Computed values

a freestanding (010)-oriented antipolar Pbca HfO2 thin film with a thickness of 6 cation layers (-3% biaxially strained bare slab, indexed to a 10.0 × 5.2 × 5.0 Å cell) was studied in r2SCAN+rVV10 (remark: not checked against measurements), where its surface stress along the cell's 4.89 Å edge (positive if tensile) equals 1.59 N/m, its surface stress perpendicular to the cell's 4.89 Å edge (positive if tensile) equals 1.06 N/m and its magnitude of the shear surface stress along the cell's 4.89 Å edge equals 5.04 N/m.